hexagonal NbSSe (P-6m2) was studied in vdW-DF-cx (remark: doubtful), where its DOS near EF (about ±0.4 eV) equals 0.693 states/eV per atom.
Within DFT-LDA, a (100) slab of orthorhombic TiNiSi₂ (Pmn2₁) (5.7 Å thick film) is found to have a surface energy per unit area of 1.8 J/m^2.